First-principles data

formula; symmetry; system; observed; method; result
rock-salt TbSe; Fm-3m; -; ordered moment = 7.5 μB (for Tb, 4.2 K); DFT-PBEsol; "DOS within ~0.2 eV of E_F 3.886 states/eV per atom; average electron speed at the Fermi level 0.733 10⁵ m/s; spin polarisation near the Fermi level -91.74 %; largest local magnetic moment (spin contribution) 5.544 μB"
monoclinic HfTiGe2Si2; C2; +1.6% uniaxial strain along [001]; -; SevenNet-0 (machine-learned potential); "strain energy per atom 2.127 meV/atom; axial stress under uniaxial loading (tensile positive) 2.647 GPa"
wurtzite AlN; P63mc; -; band gap = 6.1 eV; DFT-PBE; computed bandgap 4.19 eV
orthorhombic AuZn2Ga2; Ccc2; -1.5% biaxial strain in the (010) plane; -; DFT-PBE; maximum first-shell Zn–neighbour separation r_max 3.069 angstrom